When SrSn$_3$Se$_4$ in Cmmm is calculated with HSE06, the theoretical bandgap is 0.06 eV.
When CeMn(PO4)2 in P-3m1 is calculated with r²SCAN+U, the mean atomic volume is 12.9 Å³/atom.